Calculated properties

When LiAlSi2C3 (P63/mmc) is calculated with r2SCAN, the magnetic moment per atom is 0.00 μB/atom.
When orthorhombic LaRhGeO5 (No. 55) is calculated with r2SCAN, the magnetic moment per atom is 0.00 μB/atom.